DFT results

formula & space group & case & functional & remark & result \\
\hline
CaCoIrB$_2$ & I-4m2 & - & r2SCAN meta-GGA & - & principal EFG component V$_{zz}$ at the Co site 0.15 ×10²¹ V/m² \\
HgVSbCl$_6$ & P312 & - & r2SCAN + spin-orbit coupling & - & anisotropy constant K 0.042 MJ/m³; MCA energy 0.078 meV per magnetic atom \\
Sr3Ga2O6 & I4/mmm & interstitial Ga & r2SCAN with HSE06 band edges & further charges may be stable & transition level ε(+/3+) measured down from the CBM 0.28 eV \\
Ir$_2$PdAl$_8$ & Immm & iridium-193 Mössbauer spectra & r2SCAN meta-GGA & - & ΔE$_Q$(Ir) 1.68 mm/s; principal EFG component V$_{zz}$ at the Ir site 10.9 ×10²¹ V/m²; iridium electric field gradient (EFG) asymmetry parameter 0.04 \\
BiSnBS4 & P21 & - & r2SCAN+rVV10 & - & square root of the per-axis mean-square displacement (MSD) of Bi at 0 K 0.039 angstrom; square root of the per-axis mean-square displacement (MSD) of Sn at 0 K 0.047 angstrom; square root of the per-axis mean-square displacement (MSD) of B at 0 K 0.062 angstrom; square root of the per-axis mean-square displacement (MSD) of S at 0 K 0.058 angstrom \\
EuLu$_2$Se$_4$ & Pnma & - & r2SCAN+U & - & Néel temperature 5.8 K; T$_{ord}$ (mean field) 10 K; θ$_{CW}$ 5.7 K; magnon bandwidth 1.3 meV; max. magnon speed 0.21 km s⁻¹; minimum spin-wave velocity 0.09 km s⁻¹ \\
CaAu2(SO4)4 & C2/m & - & r2SCAN meta-GGA & - & square root of the per-axis mean-square displacement (MSD) of Ca at 0 K 0.053 angstrom; square root of the per-axis mean-square displacement (MSD) of Au at 0 K 0.032 angstrom; square root of the per-axis mean-square displacement (MSD) of S at 0 K 0.044 angstrom; square root of the per-axis mean-square displacement (MSD) of O at 0 K 0.062 angstrom \\
CaHfTi$_2$O$_7$ & P-1 & aluminum substitutional on titanium (Al$_{Ti}$), Wyckoff position 2i (0.37, 0.13, 0.75), at the chemical potential limit that most favours the defect & r2SCAN with HSE06 band edges & - & formation energy E$_f$ of the defect with charge 0 for a Fermi level at the top of the valence band 1.59 eV \\